First-principles data

crystal & symmetry & method & result \\
\hline
Ag$_{6}$InGa$_{5}$ & C2/m, no. 12 & r²SCAN & 4d-projected local density of states at the Fermi level per eV per silver atom 0.058; 5s-projected local density of states at the Fermi level per eV per indium atom 0.10; 5p-projected local density of states at the Fermi level per eV per indium atom 0.32; 4s-projected local density of states at the Fermi level per eV per gallium atom 0.11; 4p-projected local density of states at the Fermi level per eV per gallium atom 0.37 \\
MnPt$_{2}$Au & P4/mmm, no. 123 & r²SCAN & elastic constant C$_{11}$ 257 GPa; elastic constant C$_{12}$ 168 GPa; elastic constant C$_{13}$ 164 GPa; elastic constant C$_{33}$ 258 GPa; elastic constant C$_{44}$ 87.6 GPa; elastic constant C$_{66}$ 93.3 GPa \\
Sr$_{3}$CaCu$_{2}$O$_{6}$ & Cm, no. 8 & r2SCAN+U & ⟨V$_{Bader}$⟩(Sr) 16.0 Å³; ⟨V$_{Bader}$⟩(Ca) 12.1 Å³; ⟨V$_{Bader}$⟩(Cu) 11.9 Å³; ⟨V$_{Bader}$⟩(O) 14.0 Å³ \\
TiNbZnSn & Pmmm, no. 47 & r²SCAN & G 66.7 GPa; elastic modulus 172 GPa; Poisson ratio 0.29; D$_{calc}$ 7.79 g cm⁻³; bulk modulus (K) 134 GPa; universal anisotropy factor A$_{U}$ 1.5 \\
Hf3ZrAl8 & P3m1 & r²SCAN & density of states at the Fermi level with spin-orbit coupling 0.26 per eV per atom; atomisation energy per atom including spin-orbit effects 4.90 eV/atom \\
Sc6AgAl2 & P42/mnm & r²SCAN & scandium 3d occupation number per atom 1.8; mean energy of the filled scandium 3d states measured from the Fermi level -1.17 eV; silver 4d occupation number per atom 9.7; mean energy of the filled silver 4d states measured from the Fermi level -5.57 eV; aluminum 3p occupation number per atom 2.8; mean energy of the filled aluminum 3p states measured from the Fermi level -1.95 eV \\
Sc4SeS3 & Cmmm & r²SCAN & real permittivity ε′ at 633 nm -6.5; imaginary part of the dielectric function at 633 nm 5.3 \\
PbCdOS & P63mc & r2SCAN shifted to the HSE06 gap & refractive index extrapolated to infinite wavelength 2.53; ε$_{inf}$ 6.40; refractive index n (λ = 589 nm) 2.75; Δn(λ → ∞) 0.096; optical anisotropy Δn (589 nm) 0.123; reciprocal dispersive power 8.0 \\
Zn$_{2}$SnSiP$_{4}$ & I$\bar{4}$, no. 82 & r²SCAN & Pugh's ratio B/G 1.65; longitudinal elastic wave velocity (v$_{l}$) 6.09 km s⁻¹; S-wave velocity V$_{S}$ 3.53 km s⁻¹; v$_{m}$ 3.91 km s⁻¹; Θ$_{D}$ 424 K; minimum lattice thermal conductivity 0.97 W m⁻¹ K⁻¹ \\
LaMgPd4 & F-43m & r²SCAN & real permittivity ε′ at 633 nm 2.2; imaginary part of the dielectric function at 633 nm 21 \\
Hf$_{3}$Zr$_{2}$Pt$_{2}$ & C2/m, no. 12 & r²SCAN & elastic constant C$_{44}$ 36.6 GPa; elastic constant C$_{55}$ 39.9 GPa; elastic constant C$_{66}$ 42.1 GPa; elastic constant C$_{15}$ 2.1 GPa; elastic constant C$_{25}$ -0.4 GPa; elastic constant C$_{35}$ 3.0 GPa \\
La$_{8}$CoRh$_{2}$Pd & P2/m, no. 10 & r²SCAN & shortest La–Co bond length 2.68 Å; shortest La–Rh bond length 2.80 Å; shortest La–Pd bond length 2.93 Å \\